## CoSi$_{2}$ (cobalt disilicide) (space group Fm$\bar{3}$m), fluorite lattice, pulled along [210], free to deform laterally and in shear
r2SCAN meta-GGA results
remark: past the first instability in r2SCAN
E$_{strain}$ at tensile strain ε = 27.5%: 355.5 meV per atom
E$_{strain}$ at tensile strain ε = 30%: 409.7 meV per atom
E$_{strain}$ at tensile strain ε = 32.5%: 464.9 meV per atom
E$_{strain}$ at tensile strain ε = 35%: 520.5 meV per atom
E$_{strain}$ at tensile strain ε = 37.5%: 575.7 meV per atom
E$_{strain}$ at tensile strain ε = 40%: 629.7 meV per atom

## interstitial Ag in amorphous As$_{2}$Se$_{3}$, net charge +1, mean of the cells
r2SCAN meta-GGA results
remark: this method missed its lab check; a learned potential made the glass; the guest binds to a flaw of the glass in some cells
ΔE‡ for 10 Å migration from the lowest-energy site: 0.60 eV

## GaP (gallium(III) phosphide), Ti$_\text{Ga}$, most favourable atomic arrangement for each defect charge
r2SCAN meta-GGA results
remark: not checked against measurements
defect relaxation volume in charge state -1 at E$_{F}$ = E$_{VBM}$: 6.2 Å³
relaxation volume in charge state -1 with the Fermi level at the conduction band minimum: 9.2 Å³
∂E^f/∂ε$_{biax}$, (001) plane, tensile ε > 0, q = -1, E$_{F}$ = VBM: -39 meV/%
∂E$_{form}$/∂ε for [110] uniaxial loading with free lateral relaxation, tensile strain positive, charge -1, Fermi energy at the VBM: -19 meV/%

## C solute at the Σ13 (320)/[001] symmetrical tilt grain boundary of fcc Cu, one solute per 0.69 nm² of boundary area
r2SCAN meta-GGA results
remark: this method missed its lab check
segregation energy from interstitial solution in bulk copper to the energetically most favourable site (negative if bound): -0.70 eV

## Ru(C2H5)Cp(CO)2 adsorbed on Ru(0001) precovered with 3.1 C2H5 per nm², 1.59 nm² surface supercell
optB88-vdW//rev-vdW-DF2 results
remark: the same calculation in rev-vdW-DF2 missed its lab check on clean surfaces
binding energy to the surface (negative if bound): -2.75 eV
ΔE$_{ads}$ relative to the clean surface (positive = weaker adsorption): -0.11 eV

## Pt(111) without adsorbates, one impact of a neutral 6.8 eV Xe atom, impact at 30° to the surface normal on a slab at 0 K, incoming line at perpendicular distances of 1.34 and 1.09 Å from two uppermost Pt atoms, depth positive below the highest host atom and negative above
r2SCAN molecular dynamics results
remark: one trajectory, not a mean
substrate kinetic energy E$_{k}$ at 122.4 fs: 1.94 eV
substrate kinetic energy E$_{k}$ at 152.4 fs: 1.34 eV
substrate kinetic energy E$_{k}$ at 210.3 fs: 1.15 eV
substrate kinetic energy E$_{k}$ at 267.3 fs: 1.33 eV
substrate kinetic energy E$_{k}$ at 296 fs: 1.59 eV
substrate kinetic energy E$_{k}$ at 353.5 fs: 1.63 eV

## beta-silicon nitride, O$_\text{N}$-O$_\text{i}$, charge 0, spin 1/2, on the N site with 3 Si at a mean 1.73 Å, about Cs symmetry, nucleus: O with 1 Si at 1.64 Å, part of the defect and with the most spin
HSE06 hybrid DFT results
atomic p spin population ρ$_{p}$ (PAW sphere): 0.555 electrons

## IrAl (space group Pm$\bar{3}$m), randomly distributed substitutional Al on Ir sites, concentration 12% on the iridium sublattice, 6.1 per 100 sites overall
r2SCAN on PBEsol geometries results
N(E$_{F}$): 0.27 states/(eV atom)

## gaseous PdI2⁺, doublet, rearranged, cation of: palladium diiodide
ωB97X-D3(BJ) results
minimum internuclear distance r$_{min}$(Pd–I): 2.625 Å
I–Pd–I angle: 61 °

## amorphous Al2O3 with 7.2 OH per nm², reaction CH3O3S* + H2 → MeSO3H + H* at a full inhibitor layer of methanesulfonic acid (bound by MeSO3H + OH* → CH3SO3* + H2O; 3.6 per nm²), 1.11 nm² cell, gas at 10 Pa
transition-state theory on optB88-vdW//r2SCAN+rVV10 results
remark: r2SCAN+rVV10 missed its lab check on layers' densities and losses; a lower path may exist; one patch of a glass that a learned potential made; the loss may only thin the layer; the reference surface relaxed to a lower form; the slab has a lower form
base-10 logarithm of the per-site net rate in s⁻¹ at 150 °C, assuming no competing reactions: -25.5
base-10 logarithm of the per-site net rate in s⁻¹ at 250 °C, assuming no competing reactions: -19.2
base-10 logarithm of the per-site net rate in s⁻¹ at 350 °C, assuming no competing reactions: -15.0
base-10 logarithm of the per-site net rate in s⁻¹ at 450 °C, assuming no competing reactions: -12.1

## a-TiO$_{2}$ (4.1 OH/nm²), reaction O-H* + Ru(PhEt)(Et-chd) → O-Ru(PhEt)(Et-chd·H)* (Ru(PhEt)(Et-chd) = (1-ethyl-1,4-cyclohexadiene)(ethylbenzene)ruthenium), 1.46 nm² surface unit cell
rev-vdW-DF2//r2SCAN+rVV10 results
remark: r2SCAN+rVV10 missed its lab check on barriers; a higher saddle may lie on the way; a lower path may exist; one patch of a glass that a learned potential made; the saddle covers only part of the step
transition-state energy relative to the separated reactants: -0.45 eV

## amorphous In2O3, O atom (bonded to 4 In; 3.24 Å from the defect) at an O vacancy (charge 0; the missing O was bonded to 4 In; nearest metals In at 1.6 Å, In at 2.1 Å, In at 2.1 Å and In at 2.7 Å)
r2SCAN meta-GGA results
remark: not checked against measurements; a learned potential made the glass; it may ionize in a larger cell; with the core hole its sign may differ
initial-state O 1s binding energy relative to the average for oxygen in the defect-free film: 0.27 eV
O 1s binding energy shift without final-state effects, relative to the same atom in the absence of the defect: 0.04 eV